DFT results

| Crystal | Symmetry | Case | Functional | Remark | Surface energy [J/m2] |
|---|---|---|---|---|---|
| AlGaBeGeN4 | I-4 | (103) surface plane | DFT (r2SCAN) | may be polar | 2.84 |
| GeO2 | I41/amd | (101) surface | DFT (r2SCAN) | - | 0.94 |
| rhodium iridium phosphide (RhIrP) | Pnma | (100) surface plane | DFT (r2SCAN) | - | 1.60 |
| iron nickel phosphide (FeNiP6) | Pna2_1 | (001) surface plane, spin-restricted | DFT (r2SCAN) | may be polar | 1.03 |
| HgAg2SiSe2S2 | C2 | (110) surface plane | DFT (r2SCAN) | - | 0.30 |
| Ti(NO3)4 | P21/c | (10-1) surface | r2SCAN+rVV10 | - | 0.16 |
| Ir2Ru2Si3P | P2_1/c | (011) surface plane | DFT (r2SCAN) | - | 1.95 |
| strontium indium phosphide (SrIn2P2) | P6_3/mmc | (21-30) surface plane | r2SCAN+rVV10 | - | 0.94 |
| palladium silicide (Pd13Si2) | P-1 | (111) surface plane | DFT (r2SCAN) | - | 1.51 |
| Ta-W-Pt compound TaW4Pt7 | C2 | (131) surface plane | DFT (r2SCAN) | - | 2.41 |
| lanthanum iridium silicide (La4Ir9Si2) | P-3m1 | (01-11) surface plane | r2SCAN+rVV10 | - | 2.12 |
| hafnium platinum silicide (HfPt5Si) | P4/mmm | (113) surface plane | DFT (r2SCAN) | - | 1.67 |
| calcium scandium thorium oxide (Ca3Sc8ThO16) | Pmn2_1 | (010) surface plane | DFT (r2SCAN) | - | 1.04 |
| nickel silicide (Ni3Si) | P6_3/mmc | (30-31) surface plane, spin-restricted | DFT (r2SCAN) | - | 2.23 |
| cesium tin selenide (Cs2SnSe3) | C2/m | (110) surface plane | DFT (r2SCAN) | perhaps lowered by a distortion | 0.14 |
| Nb3Ni2Si | Fd-3m | (110) surface, no spin | DFT (r2SCAN) | - | 2.58 |
| Ag6As4O13F | Cm | (20-1) surface plane | DFT (r2SCAN) | perhaps lowered by a distortion | 0.32 |
| Ni-Ga-Al compound Ni3Ga2Al | P-6m2 | (10-10) surface plane, spin-restricted | DFT (r2SCAN) | - | 1.72 |
| Fe12CN2 | P312 | (10-12) surface | DFT (r2SCAN) | - | 1.92 |
| BaAu2Te2 | Fmmm | (100) surface | r2SCAN+rVV10 | - | 0.37 |
| calcium arsenide (Ca5As3) | P6_3/mcm | (10-13) surface plane | r2SCAN+rVV10 | - | 0.82 |
| Ni22Ge7S4 | Amm2 | (001) surface plane | r2SCAN+rVV10 | - | 0.16 |
| rhodium tin arsenide (Rh2SnAs) | Pmn2_1 | (101) surface plane | r2SCAN+rVV10 | - | 1.57 |
| strontium zinc germanide (Sr4Zn4Ge19) | I-43m | (321) surface plane | DFT (r2SCAN) | may be polar | 0.85 |